{"formula": "Al2La", "sg": "P6/mmm", "case": "(10-12) facet", "xc": "r2SCAN", "work function [eV]": 3.10}
{"formula": "MnSc16Ge15O56", "sg": "R-3m", "xc": "r2SCAN", "remark": "the magnetic order is undecided", "maximum local magnetic moment [Bohr magnetons]": 2.53, "μ_0M_s [T]": 0.04}
{"formula": "AgI", "sg": "F-43m", "xc": "HSE06", "calculated bandgap [eV]": 2.50, "observed": "band gap 2.92 eV (zincblende, 80 K, direct, transmission)"}
{"formula": "Zr2CBr2", "sg": "P-3m1", "xc": "r2SCAN", "net magnetization [μB/atom]": 0.00}
{"formula": "CaHfN2", "sg": "R-3m", "xc": "HSE06", "calculated Eg (direct) [eV]": 2.34}
{"formula": "Ta2NdN4", "sg": "Cmcm", "xc": "r2SCAN", "remark": "4f moments left out", "net magnetization [μB/atom]": 0.00}
{"formula": "Al11NiTi4", "sg": "P4mm", "case": "(114) facet", "xc": "r2SCAN", "γ_surf [J/m²]": 1.49}
{"formula": "Ir5FeCa2B2", "sg": "P4/mbm", "xc": "r2SCAN", "maximum local magnetic moment [Bohr magnetons]": 3.38, "μ_0M_s [T]": 0.32, "absolute value of the spin polarization at EF [%]": 16, "energy of the lowest non-ferromagnetic order relative to the ferromagnetic state [meV per magnetic atom]": 10}
{"formula": "BiY4Te3", "sg": "I4/mmm", "xc": "r2SCAN+rVV10", "rigidity modulus [GPa]": 31, "Young's modulus [GPa]": 81}
{"formula": "AgBi2F12", "sg": "P-1", "xc": "r2SCAN+D4", "rigidity modulus [GPa]": 9, "Young's modulus [GPa]": 24}
{"formula": "Al2Ta3N", "sg": "P4132", "case": "(110) facet", "xc": "r2SCAN", "work function [eV]": 4.23}
{"formula": "TbSeO3Cl", "sg": "Pnma", "xc": "r2SCAN+rVV10", "B0 [GPa]": 49}